crystal & symmetry & system & method & remark & in-plane migration barrier, (001) plane [eV] & upper-bound activation energy for migration in three dimensions [eV] & highest saddle-point energy for solute jumps, relative to the most stable solute–vacancy pair [eV] \\
\hline
WSi2 & I4/mmm, No. 139 & vacancy-mediated migration of beryllium, occupying the Si lattice site, associated with a missing Si atom & optB86b-vdW on r2SCAN geometries & not checked against measurements; activation energies built on it missed their lab check & 0.63 & 1.40 & 0.63 \\